DFT results

Crystal, Case, Functional, Remark, Result
monolayer WS2 with an adsorbed Mo_6 cluster, lowest-energy flat-lying configuration, r2SCAN+rVV10, the program warned about an electronic state, "shortest Mo-Mo distance in the cluster 2.13 angstrom; minimum distance to surface S atoms 2.39 angstrom; cluster charge by Bader (QTAIM) partitioning 1.39 e; Σm_Hirshfeld over the cluster atoms (spin only) 1.6 μ_B; metal–support adhesion energy of the whole cluster, with the free cluster held in its adsorbed shape (positive if bound) 4.26 eV"
dissociation of adsorbed MoO2Br into MoOBr* and O* on Si-terminated t-MoSi2(112) (tetragonal), -, optB88-vdW//rev-vdW-DF2, this method puts whole depositions too far uphill; the surface itself rearranges, "reaction energy E_rxn, non-interacting separate adsorbates -0.13 eV"
electron-attachment-induced fragmentation of vapor-phase MoSCl3 into MoSCl2⁻ and neutral Cl, -, CCSD(T)//ωB97X-D3(BJ), not checked against measurements; some of this molecule's thresholds have a large triples correction, thermodynamic energy threshold E_thr at 0 K 0.92 eV
alpha-Al2O3, "interstitial tungsten (W_i), charge +1, spin 1/2, about Ci symmetry, nucleus: Al with 6 O at 1.83 to 1.98 Å, 3.68 Å from the atom with the most spin, mean of 2 alike", PBEsol on HSE06 geometries, -, spin density integrated over the atom's Voronoi cell 0.003 electrons
homogeneous gas-phase protolytic reaction between MoF6 and HI producing MoF5I and HF, -, ωB97M-V//ωB97X-D3(BJ), this method missed its lab check on activation energies, enthalpy of the singlet transition state relative to the separated reactants at 298 K 107.4 kJ/mol
m-HfO2, "vacancy-fluorine pair (VO–FO), charge -2, spin 1/2, on the O site with 4 Hf at a mean 2.20 Å and the O site with 3 Hf at a mean 2.08 Å, about C1 symmetry, nucleus: Hf with 6 O at 2.06 to 2.32 Å, with the most spin", HSE06, "hardly checked against measurements for such a metal; the orbital term is left out, and may be large; the isotropic part lacks core polarization", smallest-magnitude principal value of the ¹⁷⁷Hf hyperfine tensor -1.05 MHz; intermediate-magnitude principal value of the ¹⁷⁷Hf hyperfine tensor -9.62 MHz; largest-magnitude principal value of the ¹⁷⁷Hf hyperfine tensor 14.6 MHz
OH⁻-mediated Ga–As bond scission in the GaAs model cluster Ga(OH)2(H2O)-AsH2 in water, "6 additional explicit water molecules, 1 M etchant, hydrolysis", ωB97M-V/SMD//B3LYP-D4, "this method missed its lab check; no saddle was found, so a constrained structure stands in for it; includes the metal's uptake of water; the metal may hold too few waters", electronic energy of the first transition state relative to the separated reactants (Ga-As breaks) -42.7 kJ/mol
added Sr atom in a-Si3N4, EF = E_CBM − Eg/2, r2SCAN+rVV10 on r2SCAN geometries, not checked against measurements; a learned potential made the glass; no lower charge was tried; the guest binds to a flaw of the glass in some cells, most stable charge state 0.00 e